cobaltous iodide (CoI2) [#164], 2D sheet, 2L | LDA | DOS near E_F (about ±0.2 eV) 1.494 states/eV per atom | spin polarization around the Fermi energy 32.56 % | largest local spin magnetic moment μ_spin 1.110 μB
ZrNbC2 [R-3m] | PBE | DOS near E_F (about ±0.2 eV) 0.312 states/eV per atom | Fermi-surface average of v_F 6.402 10⁵ m/s
TiTaNbC3 (titanium tantalum niobium carbide) [#156], (11-20)-oriented surface, 9.3 Å slab | PBE | DOS near E_F (about ±0.2 eV) 0.364 states/eV per atom
TaTiSi2, (100) film, about 10 Å thick (on the ordered crystal's own axes) | PBE | DOS near E_F (about ±0.2 eV) 0.617 states/eV per atom
molybdenum monocarbide (MoC), (10-10)-cut slab, thickness t ≈ 8 Å | PBE+SOC | DOS near E_F (about ±0.2 eV) 0.398 states/eV per atom
alpha-Ta2C [P-3m1] | PBEsol | DOS near E_F (about ±0.2 eV) 0.234 states/eV per atom
InPbTe2 [P4/mmm] | LDA | DOS near E_F (about ±0.2 eV) 0.404 states/eV per atom | Fermi-surface average of v_F 5.712 10⁵ m/s
RhCo intermetallic [#187], (11-20)-oriented surface, 6.5 Å slab | PBE | DOS near E_F (about ±0.2 eV) 1.332 states/eV per atom | spin polarization around the Fermi energy -38.34 % | largest local spin magnetic moment μ_spin 2.071 μB
Ni2GaSb (nickel gallium antimonide) [#31], (100)-oriented surface, 3.7 Å slab | PBEsol | DOS near E_F (about ±0.2 eV) 0.705 states/eV per atom
Ta2NbSi6 [C222], (001) surface, 19.7 Å film | PBEsol | DOS near E_F (about ±0.2 eV) 0.571 states/eV per atom
WCrN2 (tungsten chromium nitride) [#107], (110)-oriented surface, 5.9 Å slab | PBE (remark: doubtful: the k-mesh, or the interpolation on it, may be too coarse) | DOS near E_F (about ±0.2 eV) 0.431 states/eV per atom
CoNiGeSi, (001)-cut slab, slab thickness of about 9 Å, indexed in the ordered cell, Co atoms nearest the surface replaced with Ir | r2SCAN | DOS near E_F (about ±0.2 eV) 0.294 states/eV per atom
(110)-oriented CuAu-type LiBi surface, 11.8 Å slab | PBEsol | DOS near E_F (about ±0.2 eV) 0.389 states/eV per atom
(110)-oriented zinc blende tantalum(IV) carbide surface, 13.6 Å slab | r2SCAN | DOS near E_F (about ±0.2 eV) 0.315 states/eV per atom
Fe2PtNi [Pmmm], (110) surface, 6.4 Å film | PBE | DOS near E_F (about ±0.2 eV) 0.889 states/eV per atom | spin polarization around the Fermi energy -68.38 % | largest local spin magnetic moment μ_spin 2.956 μB
Ti2CN [#166] | r2SCAN | DOS near E_F (about ±0.2 eV) 0.312 states/eV per atom | Fermi-surface average of v_F 6.339 10⁵ m/s